{"compound": "the gas-phase reaction WOF4(AsH3) → WOF4 + AsH3", "method": "a collision-limit estimate on PBE0-D3(BJ)", "remark": "not checked against measurements; at the collision or kT/h limit", "log10(k∞,max/s⁻¹) at 200 °C": 13.0}
{"compound": "antipolar orthorhombic (Pbca) Hf0.5Zr0.5O2 with Sc on 3.12% of the cation sites and H on 1.56% of the anion sites", "system": "stress-free, one quasi-random Zr16Hf15ScO63H cell", "method": "r2SCAN+rVV10", "average Bader charge of Sc [e]": 2.11, "average Bader charge of Hf [e]": 2.73, "average Bader charge of Zr [e]": 2.69, "average Bader charge of O [e]": -1.35, "average Bader charge of H [e]": -0.65}
{"compound": "m-HfO₂(001) on a-SiO₂", "system": "Si atom (bonded to 1 H at 1.48 Å and 4 O at 1.67 to 1.76 Å; bonded to the added H; 4.7 Å into the amorphous SiO2 from the interface) at interstitial H (charge -1; 4.7 Å into the amorphous SiO2 from the interface) in a stack", "method": "r2SCAN ΔSCF on HSE06 geometries", "remark": "atoms' shifts narrowly missed their lab check; one small model of the interface; the frozen core made Si's shifts 12% too large in test molecules", "Si 2p core-level shift with respect to the mean binding energy in the interior of a-SiO₂ without the defect [eV]": -2.48}
{"compound": "NiSi₂", "space_group": "Fm3̄m", "system": "V(Si)–Nᵢ complex, in a hole beside the vacant site", "method": "r2SCAN + defect scattering theory", "remark": "not checked against measurements; the real crystal may never be dilute in its defects", "dilute-limit defect resistivity per at.% [μΩ cm per at.%]": 37.3}
{"compound": "diamond cubic Si", "space_group": "Fd3̄m", "system": "Mnᵢ–Au(Si) complex, M_tot = 4 μ_B at q = 0, M_tot = 5 μ_B at q = -1", "method": "HISS", "remark": "such barriers missed their lab check, and real ones can be far lower", "classical thermal barrier for electron capture from the 1D configuration-coordinate model, starting charge state 0 [eV]": 0.40, "Marcus barrier for electron capture in charge state 0 [eV]": 0.28, "E_b (Marcus), hole capture, q = -1 [eV]": 1.88}
{"compound": "Co", "space_group": "P63/mmc", "system": "close-packed steps (A and B in turn) on the (0001) surface, unreconstructed, one layer high, from the vicinal (01-14) surface with terraces 4.2 Å wide, with two sorts of step in turn, for the Co atom with 10 neighbours within 2.92 Å", "method": "GGA-PBEsol", "outward relaxation perpendicular to the vicinal surface relative to the bulk-terminated position [Å]": 0.05, "average change from bulk in the lengths of bonds to neighboring atoms [%]": -0.3, "centre of the occupied d band (ε_d − E_F) [eV]": -2.10, "local magnetic moment [Bohr magnetons]": 1.67}
{"compound": "amorphous indium gallium zinc oxide with an atomic ratio of In:Ga:Zn = 1:2:1", "system": "O atom (bonded to 2 Ga and 1 Zn; 3.40 Å from the defect) at interstitial H (charge -1; as a hydroxyl; nearest metals Ga at 2.4 Å, Zn at 2.6 Å, In at 3.0 Å, Ga at 3.1 Å and Ga at 3.5 Å)", "method": "r2SCAN meta-GGA", "remark": "such values missed their lab check; a learned potential made the glass; it may ionize in a larger cell; metals trap two of the electrons, and in HSE06 such forms are almost never as stable as charge +1; the sign means little, as η is near 1", "oxygen-17 quadrupolar coupling C_Q [MHz]": -5.19, "EFG asymmetry parameter η": 0.97}
{"compound": "reaction Al(CH3)(Cp)* → Al(CH3)* + (Cp)* on Al-terminated Ni2Al3(10-11)", "method": "optB88-vdW//rev-vdW-DF2", "remark": "this method puts whole depositions too far uphill", "energy of reaction with all species adsorbed separately [eV]": -0.99}
{"compound": "Ru(C6H6)(chd) adsorbed on Al-terminated RuAl(100) precovered with 14.9 Al per nm²", "system": "1.61 nm² cell, chd: 1,3-cyclohexadiene", "method": "optB88-vdW//rev-vdW-DF2", "remark": "the same calculation in rev-vdW-DF2 missed its lab check on clean surfaces; the layer is metastable", "E_ads (negative if bound) [eV]": -0.97, "shift in adsorption energy vs. the clean surface (positive if weaker) [eV]": -0.22}
{"compound": "amorphous indium gallium zinc oxide with an atomic ratio of In:Ga:Zn = 2:1:1", "system": "Ga atom (with a share of the trapped electrons; neighbours O at 1.88, 1.92 and 1.99 Å; nearest metal Zn at 2.55 Å; 1.58 Å from the defect) at an O vacancy with one H 3.1 Å away (charge -1; as H on metal; the missing O was bonded to 1 Ga and 2 Zn; the metals nearest to the vacant site are Zn at 1.6 Å, Ga at 1.6 Å, Zn at 2.2 Å, Zn at 2.6 Å and In at 3.3 Å)", "method": "r2SCAN meta-GGA", "remark": "not checked against measurements; a learned potential made the glass; the structure isn't a minimum in HSE06; it may ionize in a larger cell; metals trap two of the electrons, and in HSE06 such forms are almost never as stable as charge +1; without the cell's charged background, about 0.2 eV higher per unit of positive charge; with the core hole its sign may differ", "initial-state Ga 1s binding energy relative to the average for gallium in the defect-free film [eV]": -0.09, "defect-induced initial-state shift in the Ga 1s binding energy of the same atom [eV]": -0.04}
{"compound": "pristine wurtzite ZnO(101̄0)", "system": "reaction SiH3* → SiH2* + H* (further dissociation; following SiH3(NiPr2) → SiH3* + NiPr2*; the grafted Si is bonded to one O of the surface), surface supercell of 1.34 nm²", "method": "transition-state theory on rev-vdW-DF2//r2SCAN+rVV10", "remark": "not checked against measurements", "log10 of k in 1/s for the activated step at a temperature of 100 °C": 7.0, "log10 of k in 1/s for the activated step at a temperature of 200 °C": 8.0, "log10 of k in 1/s for the activated step at a temperature of 300 °C": 8.7, "log10 of k in 1/s for the activated step at a temperature of 400 °C": 9.1}
{"compound": "freestanding anatase (I41/amd) TiO₂ (101) slab with 6 cation layers", "system": "2×1 cell, bare faces, 2 lanthanum in place of titanium and 1 oxygen vacancy per 39 Å² cell, dopants in the first cation layer from the surface", "method": "LDA on r2SCAN+rVV10 geometries", "remark": "the same calculation in r2SCAN+rVV10 missed its lab check", "E_seg vs. slab center (negative favors segregation) [eV per La]": -0.395}
{"compound": "bare Mo(110)", "system": "band of the C-H stretch of CH3 bonded to Mo and Si (the lower in wavenumber of 2 such; 2 modes per cell) at the reacting site after the step SiMe3(NMe2) → SiMe3* + NMe2*, 1.1 nm² cell", "method": "r2SCAN+rVV10", "remark": "such values missed their lab check in r2SCAN+rVV10; the product may have lower forms", "harmonic vibrational frequency of the band's lowest mode [cm⁻¹]": 2603, "harmonic wave number of the uppermost mode in the band [cm⁻¹]": 2608}
{"compound": "rhombohedral perovskite LaAlO₃", "system": "Auᵢ defect", "method": "r2SCAN meta-GGA", "remark": "the guest may have taken a host atom's site", "Bader charge of the Au atom in charge state -1 [e]": -0.76}
{"compound": "clean Ge(001)-(2×1) apart from the reaction site", "system": "reaction GeCl3* → GeCl2* + Cl* (decomposition of an adsorbed fragment; the group's Cl moves to a surface Ge atom that is two bonds from its site, and its Ge atom bonds to a surface Ge atom that is two bonds from its site) at the two atoms of one dimer (Ge-GeCl3 and Ge-Cl), surface supercell of 2.56 nm²", "method": "rev-vdW-DF2//r2SCAN+rVV10", "remark": "r2SCAN+rVV10 missed its lab check on barriers; a higher saddle may lie on the way; a state with two lone dangling bonds may have a lower, spin-polarized form; other bonds change too", "activation energy barrier (E_a) [eV]": 0.67, "E_a,rev [eV]": 0.50}
{"compound": "reaction Ir(MeCp)* + O* → Ir(cyclo[C(CH2)CHCHCHCH])* + OH* on Ir(100)", "method": "rev-vdW-DF2", "remark": "this method puts whole depositions too far uphill; an adsorbate's ring lies on the surface, and has nearly left its metal", "energy of reaction with all species adsorbed separately [eV]": -0.56}